Crystal & Case & Theory & Remark & Fermi contact term for ⁶⁹Ga [MHz] & Ga-69 dipolar hyperfine constant A_dip (A∥ = A_iso + 2A_dip) [MHz] \\
\hline
GaN (gallium mononitride) & Fe-Zn pair (Fe_Ga–Zn_Ga), charge -1, spin 5/2, about Cs symmetry, nucleus: Ga with 4 N at 1.91 to 1.96 Å, 3.16 Å from the atom with the most spin, mean of 2 alike & HSE06 & the isotropic part lacks core polarization & 8.67 & 1.32 \\
monoclinic gallia & Ca-vacancy pair (Ca_Ga–V_O), charge +3, spin 1, on the Ga site with 4 O at a mean 1.84 Å and the O site with 3 Ga at a mean 1.91 Å, about C1 symmetry, nucleus: Ga with 4 O at 1.82 to 1.86 Å, 3.38 Å from the atom with the most spin & PBEsol on HSE06 geometries & the isotropic part lacks core polarization & -10.5 & 0.36 \\
GaAs (gallium monoarsenide) & Ga-S pair (Ga_As–S_As), charge 0, spin 1/2, about C1 symmetry, nucleus: Ga with 4 Ga at 2.37 to 2.52 Å, part of the defect and with the most spin & DD-PBE0 on HSE06 geometries & sensitive to the k-mesh; the isotropic part lacks core polarization & -43.9 & 70.0 \\